Calculated properties

RbNa4SnSb (R3m, rhombohedral) by r2SCAN -> density 3.14 g/cm³, energy above competing phases 143 meV/atom, cohesive energy 1.86 eV/atom, states at Fermi level 0.35 per eV per atom
LiGeBr3 (P1, triclinic) by r2SCAN+rVV10 -> density 3.94 g/cm³, energy above competing phases 26 meV/atom, cohesive energy 3.03 eV/atom
Ba2Au (R-3m, rhombohedral) by anisotropic Eliashberg theory in PBEsol -> superconducting temperature by anisotropic Eliashberg theory 0.0 K
NbCoSi (Pnma, orthorhombic) by r2SCAN -> density 7.55 g/cm³, energy above competing phases -108 meV/atom, cohesive energy 5.97 eV/atom, states at Fermi level 0.25 per eV per atom
Ca4Ni7Ge6 (Im-3m, cubic) by r2SCAN -> largest atomic moment 0.76 μB, magnetisation 0.00 T, size of the spin polarisation at Fermi level 0.0 %, lead of parallel spins over the best other order -34 meV per magnetic atom
La2SnBr2 (R-3m) by r2SCAN with independent particles and rev-vdW-DF2's gap, where absorption reaches 1 per μm (remark: by direct transitions alone, 0.19 eV above the indirect gap) -> photon energy at which absorption reaches 1 per μm 0.39 eV
CaCo2O4 (P2/m, monoclinic) by r2SCAN -> density 4.98 g/cm³, energy above competing phases 74 meV/atom, cohesive energy 5.14 eV/atom
CaB2S4 (I-4, tetragonal) by r2SCAN+rVV10 -> density 2.56 g/cm³, energy above competing phases 63 meV/atom, cohesive energy 4.89 eV/atom
Cs3Ni2P2 (C2/m, monoclinic) by r2SCAN+rVV10 -> volume 28.0 Å³ per atom
K2SnI2F2 (I4/mmm, tetragonal) by optB86b-vdW -> net magnetic moment 0.00 μB per atom
AlVO4 (I41/a) by r2SCAN -> static dielectric constant 7.3
Li2LuCu2Si2 (R-3m, rhombohedral) by r2SCAN -> volume 15.8 Å³ per atom
AgInGeS4 (I-4, tetragonal) by r2SCAN (remark: without LO-TO splitting) -> highest zone-center phonon frequency 375 cm⁻¹
Ba2ScSbO6 (Fm-3m), element: Sb by PBEsol, harmonic -> lowest optical phonon at Γ (negative if imaginary) by PBEsol 102 cm⁻¹, highest phonon at Γ without the LO shift by PBEsol 740 cm⁻¹, lowest phonon among the waves that double the cell (negative if imaginary) by PBEsol 91 cm⁻¹, most imaginary phonon (negative, or 0 if there is none) by PBEsol 0 cm⁻¹, top of the phonon spectrum by PBEsol 740 cm⁻¹, mean phonon frequency by PBEsol 302 cm⁻¹
CaPb2Br6 (Immm) by r2SCAN -> formation energy -1.43 eV per atom
Ca2Cd5Si (P4/mmm, tetragonal) by PBEsol -> net magnetic moment 0.00 μB per atom